Calculated properties

interstitial O near the interface of amorphous Al2O3 on amorphous In3GaZn2O8, 3.6 Å into the amorphous Al2O3 from interface 1, bonded to 1 Al + 1 In + 1 O at charge +1, bonded to 3 Al at charge -2 | r2SCAN meta-GGA (remark: one site in one model; the glass itself may hold the carrier; the same calculation in HSE06 missed its lab check) | transition level above valence band of amorphous In3GaZn2O8 (0/-2) 0.83 eV